First-principles data

| compound | symmetry | theory | remark | result |
|---|---|---|---|---|
| Li3AgNb4O12 | No. 204 | HSE06, of the electrons alone, at long wavelengths | - | birefringence 0.000; refractive index 2.338 |
| ScRh2In | No. 139 | r2SCAN | - | volume 16.4 Å³/atom |
| YTaRhIrSb2(001) | No. 24 | r2SCAN | may be polar | surface energy 1.72 J/m2 |
| LiCaO | No. 129 | r2SCAN | - | formation energy -2.08 eV/atom |
| Pd7AuGe | No. 44 | r²SCAN, from the Fermi surface | - | mean plasma frequency 4.85 eV |
| In2Ge3SiS2 | No. 156 | r²SCAN+rVV10 | - | density 4.63 g/cm³; energy above competing phases 18 meV/atom; cohesive energy 3.90 eV/atom |
| Li22Cu7Ge7Te4 | R3m | r²SCAN+rVV10 | - | width of the clear window above the lowest plasmon 0.29 eV; width of the hyperbolic range of photon energy 0.03 eV; chroma C* 33; lightness L* 41; redness a* 28; yellowness b* -17 |
| YSb3Se6 | No. 11 | MPB, on r²SCAN with the gap of HSE06 | - | least pitch of two waveguides at 1310 nm 840 nm |
| NiHf2S4 | No. 227 | Boltzmann transport at a constant relaxation time (r²SCAN's bands fitted to HSE06's, with spin-orbit coupling) | - | complexity factor with 10²⁰ holes per cm³ at 300 K 10.6 |
| LiCaAg2SnBi | No. 115 | r²SCAN, for the best-conducting or the mean polarisation | above a zero of ε1 at 2.01 eV that is too damped to count | energy of the lowest plasmon for the best-conducting or the mean polarisation 10.68 eV |
| Sr7Y2O10 | No. 166 | r²SCAN+rVV10 | - | volume 16.1 Å³/atom |
| Ag2TaNbO6 | No. 146 | r²SCAN+rVV10 | - | bulk modulus 174 GPa |
| indium monoxide (InO) | No. 139 | r2SCAN | - | shear modulus 27 GPa; Young's modulus 75 GPa |
| Na6LaSb3 | No. 166 | HSE06 | - | calculated least direct gap 1.52 eV; density 3.92 g/cm³; energy above competing phases 48 meV/atom |
| SbSiTe3 | No. 148 | r²SCAN+rVV10 | - | volume 32.4 Å³/atom |
| potassium germyl (KGeH3) | No. 62 | HSE06 | - | calculated least direct gap 3.36 eV |